[r2SCAN meta-GGA] trigonal La₆Al₂SiS₁₄ in #143: high-frequency dielectric constant ε∞ = 6.17, ionic dielectric constant ε_ion = 10.2, n = 2.48, birefringence = 0.053, normal-incidence reflectance below the band gap = 0.181, electronic contribution to the polarizability = 81.6 Å³ per formula unit
[r2SCAN meta-GGA] SrAl2S4 in Cccm: Al–S nearest-neighbor distance = 2.24 Å, Sr–S nearest-neighbor distance = 3.13 Å
[r2SCAN+SOC] α-Ga2O3 in R-3c, holes: maximum power factor per unit relaxation time (PF/τ) at room temperature = 30 ×10¹⁰ W/(m K² s), maximum power factor per unit relaxation time (PF/τ) at 600 K = 59 ×10¹⁰ W/(m K² s), maximum power factor per unit relaxation time (PF/τ) at 900 K = 72 ×10¹⁰ W/(m K² s)
[r2SCAN+U] orthorhombic MnCr₂TeO₈ in #65, at a temperature of 300 K: κL = 37 W/m-K, monoisotopic lattice thermal conductivity = 38 W/m-K, lattice thermal conductivity of a polycrystal with 100 nm grains = 19 W/m-K, phonon thermal diffusivity = 13 mm²/s, isochoric heat capacity per unit volume = 2.87 MJ/(m³ K), heat-capacity-weighted anharmonic phonon linewidth as a percentage of frequency = 0.61
[r2SCAN meta-GGA] orthorhombic Sr₂NdCu₂GaO₇ in #46 (remark: 4f levels left out): calculated energy gap of the non-polar reference = 0.39 eV
[r2SCAN meta-GGA] monoclinic CaMo₂O₇ in #4: largest linear electro-optic coefficient = 1.61 pm/V, (n³r)_max = 7.02 pm/V, maximum electro-optic figure of merit n³r/ε (ε along the field) = 1.06 pm/V
[r2SCAN+U and HSE06] tetragonal GaSnMoO₆ in #102: high-frequency dielectric constant ε∞ = 5.05, ionic dielectric constant ε_ion = 21.5, n = 2.25, birefringence = 0.152, normal-incidence reflectance below the band gap = 0.147, electronic contribution to the polarizability = 13.6 Å³ per formula unit
[r2SCAN+rVV10 and r2SCAN] monoclinic NaErCl₄ in #13: Froehlich coupling parameter of the electron polaron = 5.94, Frohlich coupling strength for holes = 13.2, effective longitudinal optical phonon frequency = 27 meV
[r2SCAN+rVV10] monoclinic Ga₂Te₂Se in #9 (remark: without LO-TO splitting): highest phonon wavenumber at q = 0 (without LO–TO splitting) = 248 cm^-1
[r2SCAN+rVV10] monoclinic Ba₂HOAt in #12 (remark: without LO-TO splitting): highest phonon wavenumber at q = 0 (without LO–TO splitting) = 909 cm^-1
[r2SCAN meta-GGA] LaCrOS2 in Pnma, at 300 K: median group velocity of heat-carrying phonons along the direction of highest thermal conductivity = 1.9 km s⁻¹, median lifetime of heat-carrying phonons along the direction of highest thermal conductivity = 7.6 ps
[r2SCAN+SOC] Sn3F8 in P21/c, holes: 300 K Seebeck coefficient when doped to 1e+18 carriers per cubic centimeter = 688 μV/K, 300 K Seebeck coefficient when doped to 1e+19 carriers per cubic centimeter = 490 μV/K, 300 K Seebeck coefficient when doped to 1e+20 carriers per cubic centimeter = 294 μV/K, 300 K Seebeck coefficient when doped to 1e+21 carriers per cubic centimeter = 110 μV/K
[r2SCAN+SOC] sylvite (KCl), hole-type charge carriers: 300 K Seebeck coefficient when doped to 1e+18 carriers per cubic centimeter = 694 μV/K, 300 K Seebeck coefficient when doped to 1e+19 carriers per cubic centimeter = 496 μV/K, 300 K Seebeck coefficient when doped to 1e+20 carriers per cubic centimeter = 302 μV/K, 300 K Seebeck coefficient when doped to 1e+21 carriers per cubic centimeter = 138 μV/K
[r2SCAN+U+rVV10] trigonal V₂MoSe₄S₂ in #156 (remark: has imaginary modes; without LO-TO splitting): highest phonon wavenumber at q = 0 (without LO–TO splitting) = 454 cm^-1
[r2SCAN meta-GGA] monoclinic Ca₃C₃S in #8: shortest C–C bond length = 1.33 Å, Ca–C nearest-neighbor distance = 2.46 Å, Ca–S nearest-neighbor distance = 2.71 Å
[r2SCAN meta-GGA] rhombohedral AgVO₃ in #148: vibrational free energy at 50 K = 63 meV atom⁻¹, vibrational free energy at 100 K = 60 meV atom⁻¹, vibrational free energy at 200 K = 48 meV atom⁻¹, vibrational free energy at 298 K = 29 meV atom⁻¹, vibrational free energy at 600 K = -69 meV atom⁻¹, vibrational free energy at 1000 K = -253 meV atom⁻¹